{"formula": "InGaZnO4 (amorphous)", "case": "O atom (bonded to 3 In and 1 Zn; 2.76 Å from the defect) at an O vacancy (charge 0; the missing O was bonded to 1 In and 3 Zn; nearest metals In at 1.5 Å, Zn at 2.0 Å, Zn at 2.1 Å, Zn at 2.2 Å and Ga at 3.9 Å)", "xc": "r2SCAN meta-GGA", "remark": "such values missed their lab check; a learned potential made the glass", "quadrupole coupling C_Q of ¹⁷O [MHz]": 2.34, "field-gradient asymmetry η": 0.36}